1. Co native oxide surface model: wurtzite CoO(0001), 5.7 OH/nm², all bridging, reaction OH* + AcOH → OAc* + H2O (AcOH = acetic acid), A = 1.40 nm², P = 10 Pa: transition-state theory on rev-vdW-DF2//r2SCAN+rVV10 (remark: this method missed its lab check on sticking probabilities; an upper limit; no saddle was found; this method nearly closes the oxide's gap; with estimated vibrations) log10 of the fraction of impinging molecules that react at 250 °C 0.0